Calculated properties

## TiRu (100)/BaZrN₂ (001) interface
r²SCAN+rVV10 results
remark: this method failed a lab check: work of separation
ideal work of separation (W_sep): 1.81 J m⁻²